Relaxed structures from a DFT study of octafluorocyclobutane adsorbed on bare Ni(111)

They can include metastable forms and reference structures, such as a clean host or a free molecule. Learned potentials proposed many of the starting structures, and made any amorphous part.

A slab (C4F8Ni64, net moment 50.4 μB), relaxed in r2SCAN+rVV10 with the first 32 atoms held:
76
Lattice="9.8011 0 0 -4.9006 8.488 0 0 0 27" pbc="T T F"
Ni 0 1.415 5
Ni 2.45 1.415 5
Ni 4.901 1.415 5
Ni 7.351 1.415 5
Ni -1.225 3.537 5
Ni 1.225 3.537 5
Ni 3.675 3.537 5
Ni 6.126 3.537 5
Ni -2.45 5.659 5
Ni 0 5.659 5
Ni 2.45 5.659 5
Ni 4.901 5.659 5
Ni -3.675 7.781 5
Ni -1.225 7.781 5
Ni 1.225 7.781 5
Ni 3.675 7.781 5
Ni 1.225 0.707 7.001
Ni 3.675 0.707 7.001
Ni 6.126 0.707 7.001
Ni 8.576 0.707 7.001
Ni 0 2.829 7.001
Ni 2.45 2.829 7.001
Ni 4.901 2.829 7.001
Ni 7.351 2.829 7.001
Ni -1.225 4.951 7.001
Ni 1.225 4.951 7.001
Ni 3.675 4.951 7.001
Ni 6.126 4.951 7.001
Ni -2.45 7.073 7.001
Ni 0 7.073 7.001
Ni 2.45 7.073 7.001
Ni 4.901 7.073 7.001
Ni -1.212 2.114 8.991
Ni 1.238 2.114 8.991
Ni 3.688 2.115 8.992
Ni 6.139 2.115 8.992
Ni -2.437 4.236 8.992
Ni 0.013 4.236 8.991
Ni 2.463 4.236 8.993
Ni 4.913 4.237 8.993
Ni -3.663 6.359 8.992
Ni -1.213 6.359 8.993
Ni 1.238 6.359 8.994
Ni 3.689 6.359 8.992
Ni -4.887 8.481 8.991
Ni -2.438 8.481 8.993
Ni 0.012 8.481 8.993
Ni 2.464 8.481 8.991
Ni 0.02 1.403 10.978
Ni 2.47 1.403 10.979
Ni 4.92 1.405 10.976
Ni 7.372 1.405 10.975
Ni -1.206 3.523 10.975
Ni 1.246 3.523 10.976
Ni 3.696 3.525 10.979
Ni 6.145 3.525 10.979
Ni -2.432 5.646 10.977
Ni 0.02 5.646 10.977
Ni 2.471 5.647 10.98
Ni 4.921 5.647 10.979
Ni -3.656 7.769 10.979
Ni -1.206 7.77 10.98
Ni 1.246 7.77 10.975
Ni 3.698 7.77 10.975
F -0.155 5.181 13.923
F 1.602 8.269 13.912
F 2.446 5.747 14.131
F -0.995 7.705 14.153
C 0.182 5.76 15.086
C 1.281 7.691 15.079
C 1.697 6.176 15.151
C -0.234 7.275 15.163
F -0.237 5.012 16.105
F 1.713 8.44 16.092
F 2.275 5.852 16.312
F -0.796 7.599 16.331

A slab (C4F8Ni64, net moment 50.4 μB), relaxed in r2SCAN+rVV10 with the first 32 atoms held:
76
Lattice="9.8011 0 0 -4.9006 8.488 0 0 0 27" pbc="T T F"
Ni 0 1.415 5
Ni 2.45 1.415 5
Ni 4.901 1.415 5
Ni 7.351 1.415 5
Ni -1.225 3.537 5
Ni 1.225 3.537 5
Ni 3.675 3.537 5
Ni 6.126 3.537 5
Ni -2.45 5.659 5
Ni 0 5.659 5
Ni 2.45 5.659 5
Ni 4.901 5.659 5
Ni -3.675 7.781 5
Ni -1.225 7.781 5
Ni 1.225 7.781 5
Ni 3.675 7.781 5
Ni 1.225 0.707 7.001
Ni 3.675 0.707 7.001
Ni 6.126 0.707 7.001
Ni 8.576 0.707 7.001
Ni 0 2.829 7.001
Ni 2.45 2.829 7.001
Ni 4.901 2.829 7.001
Ni 7.351 2.829 7.001
Ni -1.225 4.951 7.001
Ni 1.225 4.951 7.001
Ni 3.675 4.951 7.001
Ni 6.126 4.951 7.001
Ni -2.45 7.073 7.001
Ni 0 7.073 7.001
Ni 2.45 7.073 7.001
Ni 4.901 7.073 7.001
Ni -1.212 2.114 8.991
Ni 1.238 2.114 8.991
Ni 3.688 2.115 8.992
Ni 6.138 2.115 8.992
Ni -2.438 4.236 8.992
Ni 0.013 4.236 8.991
Ni 2.463 4.236 8.993
Ni 4.913 4.237 8.993
Ni -3.663 6.359 8.992
Ni -1.213 6.359 8.993
Ni 1.238 6.358 8.994
Ni 3.688 6.359 8.993
Ni -4.887 8.481 8.991
Ni -2.438 8.481 8.993
Ni 0.012 8.481 8.993
Ni 2.464 8.481 8.991
Ni 0.02 1.403 10.978
Ni 2.47 1.403 10.979
Ni 4.92 1.405 10.976
Ni 7.372 1.405 10.975
Ni -1.207 3.523 10.975
Ni 1.246 3.523 10.976
Ni 3.695 3.525 10.979
Ni 6.145 3.525 10.979
Ni -2.433 5.646 10.976
Ni 0.019 5.646 10.977
Ni 2.471 5.646 10.98
Ni 4.921 5.647 10.979
Ni -3.656 7.769 10.979
Ni -1.207 7.77 10.98
Ni 1.245 7.77 10.976
Ni 3.697 7.769 10.976
F -0.277 5.195 13.923
F 1.51 8.259 13.922
F -1.095 7.725 14.146
F 2.327 5.73 14.155
C 0.055 5.769 15.089
C 1.174 7.688 15.089
C 1.574 6.169 15.168
C -0.346 7.288 15.163
F -0.382 5.025 16.104
F 1.607 8.435 16.103
F 2.136 5.841 16.335
F -0.912 7.619 16.327

A slab (C4F8Ni64, net moment 50.4 μB), relaxed in r2SCAN+rVV10 with the first 32 atoms held:
76
Lattice="9.8011 0 0 -4.9006 8.488 0 0 0 27" pbc="T T F"
Ni 0 1.415 5
Ni 2.45 1.415 5
Ni 4.901 1.415 5
Ni 7.351 1.415 5
Ni -1.225 3.537 5
Ni 1.225 3.537 5
Ni 3.675 3.537 5
Ni 6.126 3.537 5
Ni -2.45 5.659 5
Ni 0 5.659 5
Ni 2.45 5.659 5
Ni 4.901 5.659 5
Ni -3.675 7.781 5
Ni -1.225 7.781 5
Ni 1.225 7.781 5
Ni 3.675 7.781 5
Ni 1.225 0.707 7.001
Ni 3.675 0.707 7.001
Ni 6.126 0.707 7.001
Ni 8.576 0.707 7.001
Ni 0 2.829 7.001
Ni 2.45 2.829 7.001
Ni 4.901 2.829 7.001
Ni 7.351 2.829 7.001
Ni -1.225 4.951 7.001
Ni 1.225 4.951 7.001
Ni 3.675 4.951 7.001
Ni 6.126 4.951 7.001
Ni -2.45 7.073 7.001
Ni 0 7.073 7.001
Ni 2.45 7.073 7.001
Ni 4.901 7.073 7.001
Ni -1.212 2.114 8.99
Ni 1.238 2.114 8.991
Ni 3.687 2.114 8.992
Ni 6.138 2.114 8.992
Ni -2.438 4.236 8.991
Ni 0.013 4.235 8.99
Ni 2.463 4.236 8.993
Ni 4.913 4.236 8.992
Ni -3.663 6.359 8.992
Ni -1.213 6.359 8.992
Ni 1.237 6.359 8.995
Ni 3.688 6.358 8.993
Ni -4.888 8.481 8.991
Ni -2.438 8.481 8.993
Ni 0.012 8.48 8.993
Ni 2.464 8.48 8.991
Ni 0.019 1.403 10.978
Ni 2.47 1.403 10.979
Ni 4.92 1.405 10.977
Ni 7.371 1.405 10.974
Ni -1.207 3.523 10.974
Ni 1.245 3.523 10.977
Ni 3.695 3.525 10.979
Ni 6.145 3.525 10.979
Ni -2.434 5.646 10.975
Ni 0.019 5.644 10.975
Ni 2.47 5.646 10.981
Ni 4.92 5.647 10.979
Ni -3.656 7.769 10.978
Ni -1.207 7.77 10.98
Ni 1.245 7.77 10.978
Ni 3.697 7.769 10.975
F 1.567 8.032 13.93
F -0.569 5.399 13.953
F 2.048 5.913 14.238
F -1.055 7.527 14.192
C -0.266 6.525 14.604
C 1.254 6.926 14.609
C -0.224 6.406 16.169
C 1.189 7.091 16.17
F 1.125 8.377 16.533
F -0.163 5.13 16.57
F -1.185 7.051 16.827
F 2.14 6.463 16.858

A slab (C4F8Ni64, net moment 50.4 μB), relaxed in r2SCAN+rVV10 with the first 32 atoms held:
76
Lattice="9.8011 0 0 -4.9006 8.488 0 0 0 27" pbc="T T F"
Ni 0 1.415 5
Ni 2.45 1.415 5
Ni 4.901 1.415 5
Ni 7.351 1.415 5
Ni -1.225 3.537 5
Ni 1.225 3.537 5
Ni 3.675 3.537 5
Ni 6.126 3.537 5
Ni -2.45 5.659 5
Ni 0 5.659 5
Ni 2.45 5.659 5
Ni 4.901 5.659 5
Ni -3.675 7.781 5
Ni -1.225 7.781 5
Ni 1.225 7.781 5
Ni 3.675 7.781 5
Ni 1.225 0.707 7.001
Ni 3.675 0.707 7.001
Ni 6.126 0.707 7.001
Ni 8.576 0.707 7.001
Ni 0 2.829 7.001
Ni 2.45 2.829 7.001
Ni 4.901 2.829 7.001
Ni 7.351 2.829 7.001
Ni -1.225 4.951 7.001
Ni 1.225 4.951 7.001
Ni 3.675 4.951 7.001
Ni 6.126 4.951 7.001
Ni -2.45 7.073 7.001
Ni 0 7.073 7.001
Ni 2.45 7.073 7.001
Ni 4.901 7.073 7.001
Ni -1.212 2.114 8.992
Ni 1.237 2.114 8.992
Ni 3.688 2.114 8.992
Ni 6.139 2.114 8.992
Ni -2.438 4.235 8.989
Ni 0.013 4.236 8.993
Ni 2.463 4.236 8.992
Ni 4.913 4.236 8.992
Ni -3.663 6.359 8.991
Ni -1.212 6.358 8.995
Ni 1.238 6.358 8.993
Ni 3.688 6.359 8.992
Ni -4.888 8.48 8.992
Ni -2.438 8.48 8.993
Ni 0.013 8.48 8.993
Ni 2.464 8.48 8.991
Ni 0.02 1.403 10.979
Ni 2.469 1.405 10.977
Ni 4.921 1.404 10.977
Ni 7.37 1.403 10.979
Ni -1.206 3.523 10.976
Ni 1.246 3.524 10.978
Ni 3.695 3.525 10.979
Ni 6.144 3.524 10.976
Ni -2.433 5.645 10.969
Ni 0.02 5.646 10.982
Ni 2.471 5.646 10.978
Ni 4.92 5.646 10.978
Ni -3.657 7.768 10.978
Ni -1.205 7.77 10.981
Ni 1.247 7.77 10.977
Ni 3.695 7.769 10.979
F 0.026 5.595 14.03
F -1.22 7.948 13.969
F -1.919 4.587 14.135
F -3.158 6.945 14.196
C -1.176 5.585 14.619
C -1.89 6.988 14.617
C -1.099 5.627 16.19
C -1.752 7.059 16.183
F -0.927 8.023 16.6
F 0.142 5.592 16.679
F -1.856 4.7 16.782
F -2.916 7.135 16.831

A slab (C4F8Ni64, net moment 39.7 μB), relaxed in rev-vdW-DF2 with the first 32 atoms held:
76
Lattice="9.8913 0 0 -4.9457 8.5661 0 0 0 27.2484" pbc="T T F"
Ni 0 1.428 5.046
Ni 2.472 1.428 5.046
Ni 4.946 1.428 5.046
Ni 7.419 1.428 5.046
Ni -1.236 3.57 5.046
Ni 1.236 3.57 5.046
Ni 3.709 3.57 5.046
Ni 6.182 3.57 5.046
Ni -2.473 5.711 5.046
Ni 0 5.711 5.046
Ni 2.473 5.711 5.046
Ni 4.946 5.711 5.046
Ni -3.709 7.853 5.046
Ni -1.236 7.853 5.046
Ni 1.236 7.853 5.046
Ni 3.709 7.853 5.046
Ni 1.236 0.714 7.065
Ni 3.709 0.714 7.065
Ni 6.182 0.714 7.065
Ni 8.655 0.714 7.065
Ni 0 2.855 7.065
Ni 2.472 2.855 7.065
Ni 4.946 2.855 7.065
Ni 7.419 2.855 7.065
Ni -1.236 4.997 7.065
Ni 1.236 4.997 7.065
Ni 3.709 4.997 7.065
Ni 6.182 4.997 7.065
Ni -2.473 7.138 7.065
Ni 0 7.138 7.065
Ni 2.473 7.138 7.065
Ni 4.946 7.138 7.065
Ni -1.232 2.139 9.079
Ni 1.24 2.139 9.079
Ni 3.712 2.14 9.079
Ni 6.186 2.14 9.079
Ni -2.47 4.281 9.079
Ni 0.003 4.28 9.078
Ni 2.476 4.281 9.079
Ni 4.949 4.281 9.08
Ni -3.706 6.423 9.079
Ni -1.233 6.422 9.078
Ni 1.24 6.422 9.078
Ni 3.713 6.422 9.079
Ni -4.942 8.564 9.079
Ni -2.47 8.564 9.079
Ni 0.003 8.564 9.078
Ni 2.477 8.564 9.078
Ni 0.003 1.426 11.078
Ni 2.476 1.426 11.078
Ni 4.948 1.427 11.076
Ni 7.422 1.427 11.075
Ni -1.234 3.567 11.076
Ni 1.24 3.567 11.076
Ni 3.712 3.568 11.078
Ni 6.185 3.568 11.078
Ni -2.471 5.709 11.076
Ni 0.003 5.709 11.073
Ni 2.476 5.709 11.076
Ni 4.949 5.709 11.078
Ni -3.706 7.85 11.078
Ni -1.234 7.851 11.075
Ni 1.239 7.851 11.071
Ni 3.713 7.851 11.076
F -0.235 5.39 14.237
F 1.542 8.471 14.218
F 2.382 5.935 14.474
F -1.076 7.93 14.46
C 0.094 5.97 15.41
C 1.211 7.906 15.399
C 1.621 6.381 15.489
C -0.315 7.497 15.482
F 6.594 0.105 16.412
F -0.343 5.219 16.433
F 2.188 6.06 16.668
F -0.884 7.832 16.656

A slab (C4F8Ni64, net moment 39.7 μB), relaxed in vdW-DF2 with the first 32 atoms held:
76
Lattice="10.2343 0 0 -5.1172 8.8632 0 0 0 28.1934" pbc="T T F"
Ni 0 1.478 5.221
Ni 2.558 1.478 5.221
Ni 5.118 1.478 5.221
Ni 7.676 1.478 5.221
Ni -1.279 3.693 5.221
Ni 1.279 3.693 5.221
Ni 3.837 3.693 5.221
Ni 6.397 3.693 5.221
Ni -2.558 5.909 5.221
Ni 0 5.909 5.221
Ni 2.558 5.909 5.221
Ni 5.118 5.909 5.221
Ni -3.837 8.125 5.221
Ni -1.279 8.125 5.221
Ni 1.279 8.125 5.221
Ni 3.837 8.125 5.221
Ni 1.279 0.738 7.31
Ni 3.837 0.738 7.31
Ni 6.397 0.738 7.31
Ni 8.955 0.738 7.31
Ni 0 2.954 7.31
Ni 2.558 2.954 7.31
Ni 5.118 2.954 7.31
Ni 7.676 2.954 7.31
Ni -1.279 5.17 7.31
Ni 1.279 5.17 7.31
Ni 3.837 5.17 7.31
Ni 6.397 5.17 7.31
Ni -2.558 7.386 7.31
Ni 0 7.386 7.31
Ni 2.558 7.386 7.31
Ni 5.118 7.386 7.31
Ni 0 0.001 9.393
Ni 2.557 0.001 9.394
Ni 5.116 0.001 9.392
Ni 7.676 0.001 9.391
Ni -1.279 2.216 9.393
Ni 1.279 2.216 9.393
Ni 3.837 2.216 9.393
Ni 6.396 2.217 9.393
Ni -2.559 4.432 9.393
Ni -0.001 4.431 9.392
Ni 2.558 4.432 9.393
Ni 5.117 4.432 9.394
Ni -3.839 6.648 9.394
Ni -1.281 6.648 9.392
Ni 1.279 6.647 9.391
Ni 3.838 6.648 9.393
Ni -0.003 1.479 11.463
Ni 2.555 1.48 11.463
Ni 5.114 1.481 11.461
Ni 7.673 1.48 11.46
Ni -1.283 3.695 11.46
Ni 1.276 3.695 11.461
Ni 3.835 3.695 11.463
Ni 6.393 3.695 11.463
Ni -2.563 5.911 11.461
Ni -0.003 5.911 11.455
Ni 2.556 5.911 11.46
Ni 5.114 5.911 11.463
Ni -3.841 8.127 11.463
Ni -1.283 8.127 11.46
Ni 1.277 8.128 11.454
Ni 3.836 8.127 11.461
F -0.252 5.483 14.666
F 1.589 8.66 14.661
F 2.387 6.075 14.833
F -1.051 8.068 14.828
C 0.104 6.101 15.832
C 1.232 8.046 15.829
C 1.641 6.51 15.887
C -0.305 7.638 15.884
F -0.325 5.363 16.891
F 1.66 8.788 16.885
F 2.249 6.16 17.057
F -0.913 7.992 17.052
